| Compound | Space group | Case | Theory | Remark | Result | experimental value |
|---|---|---|---|---|---|---|
| Re4V9 | R-3m, rhombohedral | - | PET-OMat-S (machine-learned potential) | - | bulk modulus K 231 GPa | - |
| Ga3In3PSb5 | Pmm2, orthorhombic | -3.6% equibiaxial strain in (001), other strain components zero | PET-MAD-S 1.6 (machine-learned potential) | - | E_strain 32.35 meV/atom; mean in-plane normal stress in the tension-positive convention -6.428 GPa | - |
| Pd2CoTi3Ge3 | Amm2, orthorhombic | -0.5% equibiaxial strain in (001) | DFT-PBEsol | - | atomic volume 14.5 Å³ per atom | - |
| ZrHf3O8 | Pmmm, orthorhombic | - | DFT-PBEsol | - | formation energy from the elements -3.59 eV per atom | - |
| Mn3CoGa4 | P4/mmm | - | PBEsol+DMFT | - | max. long-lived d moment (PM state) 2.557 Bohr magnetons; maximum instantaneous local moment of a d shell 2.969 Bohr magnetons | - |
| Bi2Cu4InNi5 | Cm, monoclinic | - | MACE-MPA-0 (machine-learned potential) | without LO-TO splitting | ω_max(Γ) 195 cm^-1 | - |
| Fe2Si | P-3m1 | +1.6% uniaxial strain along [0001] | DFT-PBEsol | - | unit-cell edge length a 3.871 angstrom; lattice constant c 4.854 angstrom; D_calc 7.371 g cm⁻³; average nearest-neighbor distance 2.359 angstrom; shortest Fe nearest-neighbour distance 2.340 angstrom; longest Fe bond length in the first coordination shell 2.442 angstrom | unstrained Fe2Si (hexagonal, P-3m1): a = 4.05, c = 5.09 Å; unstrained Fe2Si (phase not stated): density 7 g/cm³ |
| Mg4HgTe5 | R-3m | - | DFT-PBEsol | - | atomic volume 26.2 Å³ per atom | - |